First-principles data

encounter complex for gas-phase conversion of SnH2(CH3)2 and AlH3 into SnH3(CH3) and AlH2(CH3) by ligand exchange, spin multiplicity 1 by ωB97M-V//ωB97X-D3(BJ) (remark: not checked against measurements) => enthalpy at 298 K relative to the separated reactants -40.4 kJ/mol
encounter complex for gas-phase conversion of RuF5 and Al(CH3)2Cl into RuClF4 and Al(CH3)2F by ligand exchange, quartet state by r2SCAN-D4//ωB97X-D3(BJ) (remark: not checked against measurements) => enthalpy at 298 K relative to the separated reactants -109.5 kJ/mol
the product complex of the gas-phase ligand exchange BCl2CH2CH3 + Zn(C2H5)2 → BCl(CH2CH3)2 + Zn(C2H5)Cl, singlet by PW6B95-D3(BJ)//ωB97X-D3(BJ) (remark: not checked against measurements) => enthalpy at 298 K relative to the separated reactants -132.5 kJ/mol
reactant complex (RC) of the oxidative addition Mo(C6H6)(CO)2(g) + SiH2Cl2(g) → MoH(SiHCl2)(C6H6)(CO)2(g), spin multiplicity 1 by r2SCAN-D4//ωB97X-D3(BJ) (remark: not checked against measurements) => enthalpy at 298 K relative to the separated reactants -78.0 kJ/mol
reactant complex (RC) for IrCl(CO)3 + (CH3)3CNH2 → Ir((CH3)3CNH)(CO)3 + HCl (protolysis, gas phase), spin multiplicity 1 by PW6B95-D3(BJ)//ωB97X-D3(BJ) (remark: not checked against measurements) => enthalpy at 298 K relative to the separated reactants -29.3 kJ/mol
reactant complex of the gas-phase protolysis TaH3Cp2 + HBr → TaH3CpBr + CpH, spin multiplicity 1 by r2SCAN-D4//ωB97X-D3(BJ) (remark: not checked against measurements) => enthalpy at 298 K relative to the separated reactants -36.9 kJ/mol
encounter complex for gas-phase conversion of Ir(CH2CHCH2)(CO)3 and Zn(C2H5)2 into Ir(C2H5)(CO)3 and Zn(CH2CHCH2)(C2H5) by ligand exchange, spin multiplicity 1 by PW6B95-D3(BJ)//ωB97X-D3(BJ) (remark: not checked against measurements) => enthalpy at 298 K relative to the separated reactants -19.2 kJ/mol
reactant complex of the gas-phase ligand exchange MoCp(CO)2(NO) + Al(CH3)3 → Mo(CH3)(CO)2(NO) + Al(CH3)2Cp, spin multiplicity 1 by PW6B95-D3(BJ)//ωB97X-D3(BJ) (remark: not checked against measurements) => enthalpy at 298 K relative to the separated reactants -47.6 kJ/mol
intermediate in the gas-phase ligand metathesis Mo(CH2CHCH2)4 + AlCl3 → Mo(CH2CHCH2)3Cl + Al(CH2CHCH2)Cl2, spin multiplicity 1, containing both the breaking and the forming bonds by ωB97M-V//ωB97X-D3(BJ) (remark: not checked against measurements) => enthalpy at 298 K relative to the separated reactants -38.3 kJ/mol
product complex of the gas-phase silylation Ni(EtCp)2 + SiH4 → Ni(EtCp)(SiH3) + EtCpH, triplet; EtCpH: 1-ethylcyclopentadiene by PW6B95-D3(BJ)//ωB97X-D3(BJ) (remark: not checked against measurements) => enthalpy at 298 K relative to the separated reactants 97.5 kJ/mol
product complex of the gas-phase protolysis Mo((CH3)3CN)2(N(CH3)2)2 + N2H4 → Mo((CH3)3CN)2(N(CH3)2)(NH2NH) + HN(CH3)2, spin multiplicity 1 by PW6B95-D3(BJ)//ωB97X-D3(BJ) (remark: not checked against measurements) => enthalpy at 298 K relative to the separated reactants -24.4 kJ/mol
an intermediate of the gas-phase protolysis Ta(OH)3Br2 + H2O → Ta(OH)4Br + HBr, singlet, whose only reacting bonds are the old H-O and the new Ta-O by ωB97M-V//ωB97X-D3(BJ) (remark: not checked against measurements) => enthalpy at 298 K relative to the separated reactants -17.2 kJ/mol
reactant complex of the gas-phase abstraction Al(CH3CH(CH3)O)(CH3)2 + F → Al(CH3CH(CH2)O)(CH3)2 + HF, multiplicity: doublet by PBE0-D3(BJ)//ωB97X-D3(BJ) (remark: not checked against measurements) => enthalpy at 298 K relative to the separated reactants -340.9 kJ/mol
reactant-side complex (gas-phase protolysis, Ga(CH3)2(NH2) + NH3 → Ga(CH3)(NH2)2 + CH4), spin multiplicity 1 by ωB97M-V//ωB97X-D3(BJ) (remark: not checked against measurements) => enthalpy at 298 K relative to the separated reactants -59.0 kJ/mol
product complex of the gas-phase ligand exchange WH2Cp2 + BCl3 → WHCp2Cl + BHCl2, spin multiplicity 1 by PW6B95-D3(BJ)//ωB97X-D3(BJ) (remark: not checked against measurements) => enthalpy at 298 K relative to the separated reactants -50.2 kJ/mol
gas-phase reactant complex of WOF4 + (CH3)3CNH2 -> WO((CH3)3CNH)F3 + HF (protolysis), spin multiplicity 1 by ωB97M-V//ωB97X-D3(BJ) (remark: not checked against measurements) => enthalpy at 298 K relative to the separated reactants -118.7 kJ/mol